Calculated properties

6R-TaSe2 | HSE12 | N(E) within ~0.4 eV of EF: 0.426 states/eV per atom
trigonal PtHfSe2Te2 in P-3m1, I on the Te site, substitution level 1/8 | BEEF-vdW | N(E) within ~0.4 eV of EF: 0.353 states/eV per atom
monoclinic Al3Nb2Hf4C3 in C2/c, neutral Hf-site vacancy (site 1 of 2), supercell of 24 atoms | r2SCAN | N(E) within ~0.4 eV of EF: 0.409 states/eV per atom
Ta3Sn in Pm-3n | SCAN+rVV10 | N(E) within ~0.4 eV of EF: 0.930 states/eV per atom
GeSi3C3Sn in P3m1 | HSEsol | N(E) within ~0.4 eV of EF: 0.086 states/eV per atom
orthorhombic Mo3NbTa4 in Pmmm, neutral Nb-site vacancy, supercell of 32 atoms | HSE06 | N(E) within ~0.4 eV of EF: 0.797 states/eV per atom
tetragonal Fe3Ta2Ti in P4/mmm | PBEsol | N(E) within ~0.4 eV of EF: 0.800 states/eV per atom | spin polarization near EF: 53.07 % | maximum local spin moment: 1.050 μ_B
trigonal PtTe2 in P-3m1, Sn on the Te site, x_Sn = 5.56% | HSE06 | N(E) within ~0.4 eV of EF: 0.241 states/eV per atom
tetragonal V5S4 in I4/m, Pd on the vanadium site (7-fold site), substitution level 1/15 | optB88-vdW (remark: doubtful: the average over energy may be far from the value at the Fermi level itself, and can even change the other way) | N(E) within ~0.4 eV of EF: 0.624 states/eV per atom
rock-salt InP in Fm-3m | SOGGA | N(E) within ~0.4 eV of EF: 0.491 states/eV per atom
cubic Laves phase Co2Nb, Zr on the Co site, x_Zr = 25% | LDA | N(E) within ~0.4 eV of EF: 1.282 states/eV per atom
trigonal Ta3Zr2HfN6 in P3m1 | r2SCAN | N(E) within ~0.4 eV of EF: 0.292 states/eV per atom